First-principles data

r2SCAN on HSE06 geometries run on monoclinic HfO2 in P21/c, No. 14, defect pair of W incorporated on the Hf sublattice and an O monovacancy, charge +2, spin 1, on the O site with 3 Hf at a mean 2.08 Å, about C1 symmetry, nucleus: O with 1 W at 2.02 Å and 3 Hf at 2.17 to 2.39 Å, 2.02 Å from the atom with the most spin finished: ¹⁷O quadrupole coupling constant = -2.30 MHz, N↑ − N↓ in the atom's Voronoi cell = 0.095 electrons